At the r²SCAN level, KEuSiS4 [P21] shows a ⟨q_Bader⟩(K) of 0.86 e, a ⟨q_Bader⟩(Eu) of 1.80 e, a ⟨q_Bader⟩(Si) of 2.71 e and a ⟨q_Bader⟩(S) of -1.34 e. At the r²SCAN level, CdLa2BaO5 [I4/mcm] shows a ⟨q_Bader⟩(Ba) of 1.56 e, a ⟨q_Bader⟩(La) of 2.07 e, a ⟨q_Bader⟩(Cd) of 1.11 e and a ⟨q_Bader⟩(O) of -1.36 e. At the r²SCAN level, Zn4AuAg3La2 [P-4m2] shows a ⟨q_Bader⟩(La) of 1.58 e, a ⟨q_Bader⟩(Ag) of -0.70 e, a ⟨q_Bader⟩(Au) of -1.04 e and a ⟨q_Bader⟩(Zn) of 0.00 e. According to r²SCAN, Pd5MgCa12 [Immm] has a ⟨q_Bader⟩(Ca) of 1.16 e, a ⟨q_Bader⟩(Mg) of -2.90 e and a ⟨q_Bader⟩(Pd) of -2.20 e. According to r²SCAN, PdAgTeO6 [P-31c] has a ⟨q_Bader⟩(Ag) of 1.15 e, a ⟨q_Bader⟩(Pd) of 1.53 e, a ⟨q_Bader⟩(Te) of 3.33 e and a ⟨q_Bader⟩(O) of -1.00 e. At the r²SCAN level, AlScLa2S6 [P21/c] shows a ⟨q_Bader⟩(La) of 1.96 e, a ⟨q_Bader⟩(Sc) of 1.86 e, a ⟨q_Bader⟩(Al) of 2.37 e and a ⟨q_Bader⟩(S) of -1.36 e. According to r²SCAN, In6Mg6Sr [Immm] has a ⟨q_Bader⟩(Sr) of 1.33 e, a ⟨q_Bader⟩(Mg) of 1.38 e and a ⟨q_Bader⟩(In) of -1.60 e. At the r²SCAN level, NaAmW2O8 [I-4] shows a ⟨q_Bader⟩(Na) of 0.90 e, a ⟨q_Bader⟩(Am) of 2.25 e, a ⟨q_Bader⟩(W) of 3.00 e and a ⟨q_Bader⟩(O) of -1.14 e. According to r²SCAN, Ag2CuY8 [C2/m] has a ⟨q_Bader⟩(Y) of 1.02 e, a ⟨q_Bader⟩(Cu) of -2.72 e and a ⟨q_Bader⟩(Ag) of -2.74 e. At the r²SCAN level, Tl3RbF6 [P21/c] shows a ⟨q_Bader⟩(Rb) of 0.91 e, a ⟨q_Bader⟩(Tl) of 1.22 e and a ⟨q_Bader⟩(F) of -0.76 e. At the r²SCAN level, Zn5Pd4Sr2 [Fmmm] shows a ⟨q_Bader⟩(Sr) of 1.40 e, a ⟨q_Bader⟩(Pd) of -0.83 e and a ⟨q_Bader⟩(Zn) of 0.10 e. According to r²SCAN, Mo6WNb3 [P21/m] has a ⟨q_Bader⟩(Nb) of 0.62 e, a ⟨q_Bader⟩(W) of -0.16 e and a ⟨q_Bader⟩(Mo) of -0.28 e.